NH2/H-terminated AlN(10-10) (one NH2 on each surface Al, one H on each surface N), band of the N-H stretch of NH bonded to Al and Hf (one mode per cell) at the reacting site after the step N-H* + Hf(NEtMe)4 → N-Hf(NEtMe)3* + HNEtMe, A_cell = 0.9 nm² by r2SCAN+rVV10 (remark: noisy force constants; the product may have lower forms) -> Cartesian force constant of the bonded pair projected onto the bond axis 38.1 eV/Å²
a-SiO2 terminated by OH at an areal density of 4.1 nm⁻², band of the Si-O stretch of OH bonded to Si (mixed with the motion of the slab's own bonds; the higher in wavenumber of 2 such; 2 modes per cell) at the reacting site after the step O-H* + SiMe3(NMe2) → O-SiMe2(NMe2)* + CH4, A_cell = 1.5 nm² by r2SCAN+rVV10 (remark: one small patch, and a learned potential made the glass; noisy force constants; the product may have lower forms) -> Cartesian force constant of the bonded pair projected onto the bond axis 29.8 eV/Å², participation of the named motion in the band 68 %
fluorinated anatase TiO2(101), with 5.2 terminal F and 5.2 bridging F per nm², band of the Ti-F stretch of F bonded to Ti (one mode per cell), A_cell = 1.2 nm² by r2SCAN+rVV10 (remark: noisy force constants) -> Cartesian force constant of the bonded pair projected onto the bond axis 25.8 eV/Å², participation of the named motion in the band 80 %
fluorinated bixbyite In2O3(111), with 10.1 F per nm², band of the In-F stretch of F bonded to two In (4 modes per cell), A_cell = 1.8 nm² by r2SCAN+rVV10 (remark: one of several forms of this termination; noisy force constants) -> Cartesian force constant of the bonded pair projected onto the bond axis 8.5 eV/Å²